Simulation summary

1. Ga3Al5PAs7 (Pm), neutral As vacancy (site 7 of 7), 32-atom cell: PBEsol (remark: doubtful: the moment doesn't fit the electron count, so bands are partly filled on this k-mesh) net spin moment of the cell 0.532 μB, largest spin moment on one atom 0.053 μB
2. trigonal Mo3MnAl2C2 (P3m1): HSE06 net moment 0.30 μB per atom